DFT results

InGaZnO₄ (amorphous), O atom (neighbours Zn at 1.94 Å (which has 5 O), Ga at 2.00 Å (5 O), Zn at 2.05 Å (4 O), In at 2.11 Å (6 O); 2.43 Å from the defect) at interstitial H (charge -1; as H on metal; nearest metals Zn at 1.7 Å, Ga at 1.9 Å, In at 3.0 Å, In at 3.3 Å and Zn at 3.4 Å); HSE06 on r2SCAN geometries (remark: such values missed their lab check; a learned potential made the glass; usually not the lowest form at this charge); oxygen-17 quadrupolar coupling C_Q -2.46 MHz; η (EFG) 0.62